Computed values

needle-like HfSrSe<sub>3</sub> (space group #62), (101)-oriented surface by r2SCAN+rVV10 → E<sub>surf</sub> 0.73 J/m²
CdBe3Se4 (space group Pna21), (120) surface by r2SCAN+rVV10 → E<sub>surf</sub> 0.58 J/m²
GaZr<sub>2</sub>Si<sub>3</sub> (space group #51), (100)-oriented surface by r²SCAN → E<sub>surf</sub> 1.65 J/m²
Au<sub>8</sub>Sc<sub>7</sub>LaGe<sub>8</sub> (space group #156), (11-22)-oriented surface by r²SCAN → E<sub>surf</sub> 1.20 J/m²
Zn<sub>4</sub>GeTe<sub>5</sub> (space group #44), (152)-oriented surface by r2SCAN+rVV10 → E<sub>surf</sub> 0.33 J/m²
BiIn3Te4 (space group I4/mmm), (100) surface by r2SCAN+rVV10 → E<sub>surf</sub> 0.38 J/m²
ScS<sub>2</sub>H (space group #160), (01-15)-oriented surface by r²SCAN → E<sub>surf</sub> 0.41 J/m²
V2Re (space group P-3m1), (01-12) surface by r²SCAN → E<sub>surf</sub> 3.31 J/m²
TaZrN<sub>2</sub> (space group #194), (20-21)-oriented surface by r²SCAN → E<sub>surf</sub> 2.02 J/m²
CuNb<sub>6</sub>Te (space group #200), (221)-oriented surface by r²SCAN → E<sub>surf</sub> 1.85 J/m²
Re<sub>5</sub>WZr<sub>3</sub> (space group #63), (201)-oriented surface by r²SCAN → E<sub>surf</sub> 3.12 J/m²
SnOs<sub>2</sub>Zr<sub>3</sub>LaBaS (space group #129), (001)-oriented surface by r²SCAN → E<sub>surf</sub> 0.39 J/m²
GaCu<sub>6</sub>Ge (space group #166), (11-20)-oriented surface by r²SCAN → E<sub>surf</sub> 1.19 J/m²
Nb<sub>4</sub>Cu<sub>5</sub>O<sub>12</sub> (space group #12), (110)-oriented surface by r²SCAN → E<sub>surf</sub> 0.62 J/m²
Pd<sub>3</sub>Ni (space group #129), (001)-oriented surface by r²SCAN → E<sub>surf</sub> 1.76 J/m²
CdGeO<sub>3</sub> ilmenite (space group #148), (2-1-13)-oriented surface by r²SCAN → E<sub>surf</sub> 0.94 J/m²
MoSi<sub>2</sub>N<sub>4</sub> (space group #194), (0001)-oriented surface by r2SCAN+rVV10 → E<sub>surf</sub> 0.23 J/m²
Ga<sub>2</sub>Co<sub>3</sub>WTa<sub>2</sub>As (space group #21), (100)-oriented surface, spin polarization neglected by r²SCAN → E<sub>surf</sub> 2.82 J/m²
CoGe (space group #189), (10-10)-oriented surface, spin polarization neglected by r²SCAN → E<sub>surf</sub> 1.75 J/m²
NiCuF<sub>6</sub> (space group #148), (0001)-oriented surface by r2SCAN+U+rVV10 → E<sub>surf</sub> 1.13 J/m²
Pd<sub>2</sub>CaAs<sub>2</sub> (space group #56), (021)-oriented surface by r²SCAN → E<sub>surf</sub> 0.69 J/m²
PbInPdRhBa (space group #129), (113)-oriented surface by r²SCAN → E<sub>surf</sub> 0.84 J/m²
Y<sub>2</sub>CO (space group #141), (100)-oriented surface by r²SCAN → E<sub>surf</sub> 1.09 J/m²
TlLa4AlTiTa4O20 (space group P-1), (001) surface by r²SCAN → E<sub>surf</sub> 0.08 J/m²
Zn<sub>6</sub>Ru<sub>9</sub>GeSb<sub>8</sub> (space group #225), (211)-oriented surface by r2SCAN+rVV10 → E<sub>surf</sub> 1.89 J/m²
Al<sub>2</sub>Si<sub>2</sub>O<sub>7</sub> (space group #12), (110)-oriented surface by r²SCAN → E<sub>surf</sub> 0.75 J/m²
MgZnAlO<sub>5</sub>B (space group #55), (201)-oriented surface by r²SCAN (remark: may be polar) → E<sub>surf</sub> 1.28 J/m²
NiN<sub>2</sub>O<sub>6</sub> (space group #14), (012)-oriented surface by r2SCAN+U+rVV10 → E<sub>surf</sub> 0.50 J/m²
Hf<sub>3</sub>Te<sub>2</sub> (space group #139), (001)-oriented surface by r²SCAN → E<sub>surf</sub> 0.07 J/m²
Sc<sub>2</sub>RbCsO<sub>4</sub> (space group #7), (10-1)-oriented surface, alt. termination by r2SCAN+rVV10 → E<sub>surf</sub> 0.93 J/m²
La<sub>2</sub>Na<sub>2</sub>Cs<sub>4</sub>H<sub>3</sub>F<sub>9</sub> (space group #221), (110)-oriented surface by r²SCAN (remark: may be polar) → E<sub>surf</sub> 0.87 J/m²
CuLiSb<sub>2</sub>S<sub>4</sub> (space group #6), (010)-oriented surface by r²SCAN → E<sub>surf</sub> 0.22 J/m²